Computed values

Crystal & Symmetry & Case & Method & Remark & Result \\
\hline
NbRh & P4/mmm & r2SCAN-relaxed structure & r²SCAN + SOC + Boltzmann transport with a constant mean free path & the same calculation in r2SCAN missed its lab check; the lattice has imaginary phonons at 295 K in one or more functionals & 295 K Hall concentration (unsigned, from the mean Hall coefficient) 8.59 ×10²² cm⁻³; carrier Hall mobility normalised to a mean free path of 1 nm at 295 K 1.25 cm²/(V s) \\
Lu5Ge3 & P63/mcm & r2SCAN-relaxed structure & PBEsol + Boltzmann transport with a constant mean free path & the same calculation in r2SCAN missed its lab check & 295 K Hall concentration (unsigned, from the mean Hall coefficient) 0.498 ×10²² cm⁻³; carrier Hall mobility normalised to a mean free path of 1 nm at 295 K 3.42 cm²/(V s) \\
Zr5ZnSn3 & P63/mcm & r2SCAN structure & r²SCAN + SOC + Boltzmann transport with a constant mean free path & the same calculation in r2SCAN missed its lab check; so anisotropic that a polycrystal's value can lie far from the mean & 295 K Hall concentration (unsigned, from the mean Hall coefficient) 3.20 ×10²² cm⁻³; carrier Hall mobility normalised to a mean free path of 1 nm at 295 K 0.893 cm²/(V s) \\
ZrNi4P2 & P42/mnm & r2SCAN structure & LAK + Boltzmann transport with a constant mean free path & the same calculation in r2SCAN missed its lab check & 295 K Hall concentration (unsigned, from the mean Hall coefficient) 9.60 ×10²² cm⁻³; carrier Hall mobility normalised to a mean free path of 1 nm at 295 K 0.542 cm²/(V s) \\
YPtIn & P-62m & r2SCAN structure & HSE06 + Boltzmann transport with a constant mean free path & the same calculation in r2SCAN missed its lab check; so anisotropic that a polycrystal's value can lie far from the mean & 295 K Hall concentration (unsigned, from the mean Hall coefficient) 1.38 ×10²² cm⁻³; carrier Hall mobility normalised to a mean free path of 1 nm at 295 K 3.02 cm²/(V s) \\
Pt5GaP & P4/mmm & r2SCAN-relaxed structure & PBEsol + Boltzmann transport with a constant mean free path & the same calculation in r2SCAN missed its lab check; the lattice has imaginary phonons at 295 K in one or more functionals & 295 K Hall concentration (unsigned, from the mean Hall coefficient) 1.47 ×10²² cm⁻³; carrier Hall mobility normalised to a mean free path of 1 nm at 295 K 1.14 cm²/(V s) \\
jacutingaite (HgPt2Se3) & - & r2SCAN-relaxed structure & HSE06 + Boltzmann transport with a constant mean free path & the same calculation in r2SCAN missed its lab check; this method found a gap on its coarse mesh, which may be false & 295 K Hall concentration (unsigned, from the mean Hall coefficient) 0.270 ×10²² cm⁻³; carrier Hall mobility normalised to a mean free path of 1 nm at 295 K 2.83 cm²/(V s) \\
PdSe & P42/m & r2SCAN-relaxed structure & LAK + Boltzmann transport with a constant mean free path & the same calculation in r2SCAN missed its lab check; its Fermi surface is small, so slight doping could change this greatly; it has a gap, or nearly one, in some functional, so may be no metal & 295 K Hall concentration (unsigned, from the mean Hall coefficient) 0.0115 ×10²² cm⁻³; carrier Hall mobility normalised to a mean free path of 1 nm at 295 K 4.82 cm²/(V s) \\
rock-salt NbC & Fm-3m & r2SCAN structure & PBEsol + Boltzmann transport with a constant mean free path & the same calculation in r2SCAN missed its lab check & 295 K Hall concentration (unsigned, from the mean Hall coefficient) 7.15 ×10²² cm⁻³; carrier Hall mobility normalised to a mean free path of 1 nm at 295 K 1.22 cm²/(V s) \\
LaAuBi2 & P4/nmm & r2SCAN-relaxed structure & r²SCAN + SOC + Boltzmann transport with a constant mean free path & the same calculation in r2SCAN missed its lab check; without dispersion, so weakly bound layers or chains may lie too far apart; may not be converged; so anisotropic that a polycrystal's value can lie far from the mean & 295 K Hall concentration (unsigned, from the mean Hall coefficient) 0.393 ×10²² cm⁻³; carrier Hall mobility normalised to a mean free path of 1 nm at 295 K 4.62 cm²/(V s) \\
FeB-type TiB & - & r²SCAN geometry, b < c < a setting & r²SCAN + Boltzmann transport with a constant mean free path & this method missed its lab check; so anisotropic that a polycrystal's value can lie far from the mean & 295 K Hall concentration (unsigned, from the mean Hall coefficient) 7.26 ×10²² cm⁻³; carrier Hall mobility normalised to a mean free path of 1 nm at 295 K 0.818 cm²/(V s) \\
ScOs2 & P63/mmc & r2SCAN structure & LAK + Boltzmann transport with a constant mean free path & the same calculation in r2SCAN missed its lab check; so anisotropic that a polycrystal's value can lie far from the mean & 295 K Hall concentration (unsigned, from the mean Hall coefficient) 3.76 ×10²² cm⁻³; carrier Hall mobility normalised to a mean free path of 1 nm at 295 K 1.52 cm²/(V s) \\
LuNi4Sn & F-43m & r2SCAN structure & r²SCAN + Boltzmann transport with a constant mean free path & this method missed its lab check; the bands' parts of the mean Hall coefficient nearly cancel, so unequal scattering could change even its sign & 295 K Hall concentration (unsigned, from the mean Hall coefficient) 18.6 ×10²² cm⁻³; carrier Hall mobility normalised to a mean free path of 1 nm at 295 K 0.213 cm²/(V s) \\
LaAuAl3 & I4mm & r2SCAN-relaxed structure & LAK + Boltzmann transport with a constant mean free path & the same calculation in r2SCAN missed its lab check & 295 K Hall concentration (unsigned, from the mean Hall coefficient) 1.66 ×10²² cm⁻³; carrier Hall mobility normalised to a mean free path of 1 nm at 295 K 1.66 cm²/(V s) \\
hcp Zn & - & r2SCAN-relaxed structure & HSE06 + Boltzmann transport with a constant mean free path & the same calculation in r2SCAN missed its lab check & 295 K Hall concentration (unsigned, from the mean Hall coefficient) 3.97 ×10²² cm⁻³; carrier Hall mobility normalised to a mean free path of 1 nm at 295 K 1.66 cm²/(V s) \\
SnP3 & R-3m & r2SCAN-relaxed structure & HSE06 + Boltzmann transport with a constant mean free path & the same calculation in r2SCAN missed its lab check & 295 K Hall concentration (unsigned, from the mean Hall coefficient) 2.67 ×10²² cm⁻³; carrier Hall mobility normalised to a mean free path of 1 nm at 295 K 0.859 cm²/(V s) \\
LaCu2Ge2 & I4/mmm & r2SCAN-relaxed structure & PBEsol + Boltzmann transport with a constant mean free path & the same calculation in r2SCAN missed its lab check & 295 K Hall concentration (unsigned, from the mean Hall coefficient) 1.82 ×10²² cm⁻³; carrier Hall mobility normalised to a mean free path of 1 nm at 295 K 2.24 cm²/(V s) \\
PdBe12 & I4/mmm & r2SCAN structure & LAK + Boltzmann transport with a constant mean free path & the same calculation in r2SCAN missed its lab check & 295 K Hall concentration (unsigned, from the mean Hall coefficient) 2.70 ×10²² cm⁻³; carrier Hall mobility normalised to a mean free path of 1 nm at 295 K 1.10 cm²/(V s) \\
ScNiSn & P-62m & r2SCAN structure & PBEsol + Boltzmann transport with a constant mean free path & the same calculation in r2SCAN missed its lab check; so anisotropic that a polycrystal's value can lie far from the mean & 295 K Hall concentration (unsigned, from the mean Hall coefficient) 0.397 ×10²² cm⁻³ \\
Nb7P4 & C2/m & r²SCAN geometry, b < c < a setting & r²SCAN + SOC + Boltzmann transport with a constant mean free path & the same calculation in r2SCAN missed its lab check & 295 K Hall concentration (unsigned, from the mean Hall coefficient) 2.26 ×10²² cm⁻³; carrier Hall mobility normalised to a mean free path of 1 nm at 295 K 1.26 cm²/(V s) \\
La2NiGa10 & I4/mmm & r2SCAN-relaxed structure & r²SCAN + SOC + Boltzmann transport with a constant mean free path & the same calculation in r2SCAN missed its lab check; so anisotropic that a polycrystal's value can lie far from the mean & 295 K Hall concentration (unsigned, from the mean Hall coefficient) 0.600 ×10²² cm⁻³; carrier Hall mobility normalised to a mean free path of 1 nm at 295 K 3.56 cm²/(V s) \\
monoclinic TaS3 & P21/m & after r2SCAN structural relaxation, unit cell with b < a < c & r²SCAN + Boltzmann transport with a constant mean free path & this method missed its lab check; without dispersion, so weakly bound layers or chains may lie too far apart; so anisotropic that a polycrystal's value can lie far from the mean; numerically unsure, as it hardly conducts in one direction & 295 K Hall concentration (unsigned, from the mean Hall coefficient) 0.234 ×10²² cm⁻³ \\
TaNiTe2 & Pmna & DFT structure at the r2SCAN level, a axis longest and c shortest & r²SCAN + Boltzmann transport with a constant mean free path & this method missed its lab check; without dispersion, so weakly bound layers or chains may lie too far apart; the bands' parts of the mean Hall coefficient nearly cancel, so unequal scattering could change even its sign; so anisotropic that a polycrystal's value can lie far from the mean & 295 K Hall concentration (unsigned, from the mean Hall coefficient) 1.35 ×10²² cm⁻³; carrier Hall mobility normalised to a mean free path of 1 nm at 295 K 1.23 cm²/(V s) \\
BaCu2Ga & R-3m & r2SCAN-relaxed structure & PBEsol + Boltzmann transport with a constant mean free path & the same calculation in r2SCAN missed its lab check; so anisotropic that a polycrystal's value can lie far from the mean & 295 K Hall concentration (unsigned, from the mean Hall coefficient) 3.42 ×10²² cm⁻³; carrier Hall mobility normalised to a mean free path of 1 nm at 295 K 1.29 cm²/(V s) \\
Heusler Pd2ScAl & Fm-3m & r2SCAN-relaxed structure & HSE06 + Boltzmann transport with a constant mean free path & the same calculation in r2SCAN missed its lab check; the lattice has imaginary phonons at 295 K in one or more functionals & 295 K Hall concentration (unsigned, from the mean Hall coefficient) 5.18 ×10²² cm⁻³; carrier Hall mobility normalised to a mean free path of 1 nm at 295 K 1.27 cm²/(V s) \\
Ir4Si5 & P21/m & after r2SCAN structural relaxation, unit cell with b < a < c & r²SCAN + Boltzmann transport with a constant mean free path & this method missed its lab check; so anisotropic that a polycrystal's value can lie far from the mean & 295 K Hall concentration (unsigned, from the mean Hall coefficient) 1.51 ×10²² cm⁻³; carrier Hall mobility normalised to a mean free path of 1 nm at 295 K 1.42 cm²/(V s) \\
Hf2Si & I4/mcm & r2SCAN-relaxed structure & PBEsol + Boltzmann transport with a constant mean free path & the same calculation in r2SCAN missed its lab check; so anisotropic that a polycrystal's value can lie far from the mean & 295 K Hall concentration (unsigned, from the mean Hall coefficient) 1.44 ×10²² cm⁻³; carrier Hall mobility normalised to a mean free path of 1 nm at 295 K 2.28 cm²/(V s) \\
LaPd2Ga3 & P6/mmm & r2SCAN structure & PBEsol + Boltzmann transport with a constant mean free path & the same calculation in r2SCAN missed its lab check & 295 K Hall concentration (unsigned, from the mean Hall coefficient) 5.47 ×10²² cm⁻³; carrier Hall mobility normalised to a mean free path of 1 nm at 295 K 0.936 cm²/(V s) \\
LiC6 & P6/mmm & r2SCAN-relaxed structure & HSE06 + Boltzmann transport with a constant mean free path & the same calculation in r2SCAN missed its lab check; so anisotropic that a polycrystal's value can lie far from the mean & 295 K Hall concentration (unsigned, from the mean Hall coefficient) 2.47 ×10²² cm⁻³; carrier Hall mobility normalised to a mean free path of 1 nm at 295 K 1.98 cm²/(V s) \\
Y5Ge3 & P63/mcm & r2SCAN structure & LAK + Boltzmann transport with a constant mean free path & the same calculation in r2SCAN missed its lab check & 295 K Hall concentration (unsigned, from the mean Hall coefficient) 0.434 ×10²² cm⁻³; carrier Hall mobility normalised to a mean free path of 1 nm at 295 K 3.32 cm²/(V s) \\
Zr5AgIn3 & P63/mcm & r2SCAN-relaxed structure & PBEsol + Boltzmann transport with a constant mean free path & the same calculation in r2SCAN missed its lab check; so anisotropic that a polycrystal's value can lie far from the mean & 295 K Hall concentration (unsigned, from the mean Hall coefficient) 3.42 ×10²² cm⁻³; carrier Hall mobility normalised to a mean free path of 1 nm at 295 K 1.03 cm²/(V s) \\
LaRh3 & P63/mmc & r2SCAN structure & LAK + Boltzmann transport with a constant mean free path & the same calculation in r2SCAN missed its lab check & 295 K Hall concentration (unsigned, from the mean Hall coefficient) 9.23 ×10²² cm⁻³; carrier Hall mobility normalised to a mean free path of 1 nm at 295 K 0.517 cm²/(V s) \\